Computed values

- pristine Cu(100), ordered monolayer of the phosphonic acid C12H27O3P (R-PO(OH)2 → RPO3H* + ½ H2, R = dodecyl): BEEF-vdW on rev-vdW-DF2 geometries (remark: not checked against measurements; a small difference, which magnifies errors) reaction energy per added molecule (on going from 3.94 to 4.51 per nm², negative if favourable) -3.1 eV